## BiAlS3 in P3m1, No. 156
r²SCAN+D4 results
remark: doubtful: it includes the strain energy of another functional's geometry
energy of formation: -0.80 eV per atom

## HfZrGe2O8 in P422
MACE-MPA-0 (machine-learned potential) results
energy of formation: -2.69 eV per atom

## ordered Mg0.25Hg0.5Zn0.25Te in I-4, No. 82
LDA results
energy of formation: -0.37 eV per atom

## ordered Si0.5Ge2.5C in P-42m, No. 111
PBEsol results
energy of formation: 0.51 eV per atom

## SrPbZrTiO6 in Pmm2, No. 25
RPBE results
remark: doubtful: it includes the strain energy of another functional's geometry
energy of formation: -2.61 eV per atom

## Bi4AsTe4Br in C2/m
PBE+D3 results
remark: doubtful: it includes the strain energy of another functional's geometry
energy of formation: -0.23 eV per atom

## Cd2HgSTe2 in Imm2
PET-OMat-S+D3(BJ) (machine-learned potential) results
energy of formation: -0.31 eV per atom

## TaSiAs in P4/nmm, No. 129
LDA results
remark: doubtful: it includes the strain energy of another functional's geometry
energy of formation: -0.57 eV per atom

## PtPdSi in I-4m2, No. 119
LDA results
remark: doubtful: it includes the strain energy of another functional's geometry
energy of formation: -0.70 eV per atom

## BiSbI5Br, freestanding sheet
PBEsol results
energy of formation: -0.66 eV per atom

## MgSe2O5 in Pbcn
LDA results
remark: doubtful: it includes the strain energy of another functional's geometry
energy of formation: -1.42 eV per atom

## ordered InSb0.25As0.75 in I-42m, No. 121
PET-MAD-S 1.6 (machine-learned potential) results
energy of formation: -0.02 eV per atom